[r2SCAN] gallium arsenide (F-43m), Ga-site P in the core of the 90° Ga-core Shockley partial, Burgers vector 1/6⟨112⟩, line along ⟨110⟩, glide plane (111), core structure: glide set, with the double-period reconstruction, one defect per 16.0 Å of line (remark: this method missed its lab check in Si; includes the potential of a charged line, which depends on the cell): defect–dislocation binding energy for q = +2, positive for attraction = 1.77 eV, defect–dislocation binding energy for q = +1, positive for attraction = 1.63 eV
[HSE06 on r2SCAN geometries] silicon carbide (P6₃mc), Cr_Si at the Si core of the basal-plane 90° Shockley partial dislocation, 4H polytype, Burgers vector 1/3⟨1-100⟩, line along ⟨11-20⟩, glide plane (0001), core structure: glide set, with the single-period reconstruction, one defect per 12.3 Å of line (remark: the same calculation in r2SCAN missed its lab check in Si): defect–dislocation binding energy for q = 0, positive for attraction = 1.02 eV, defect–dislocation binding energy for q = +1, positive for attraction = 2.29 eV, defect–dislocation binding energy for q = -1, positive for attraction = 1.65 eV
[dielectric-dependent r2SCAN hybrid on r2SCAN geometries] silicon (Fd-3m), interstitial W at the perfect screw dislocation, Burgers vector 1/2⟨110⟩, line along ⟨110⟩, core structure: glide set, reconstructed with a double period, one defect per 15.4 Å of line (remark: the same calculation in r2SCAN missed its lab check): defect–dislocation binding energy for q = 0, positive for attraction = 0.95 eV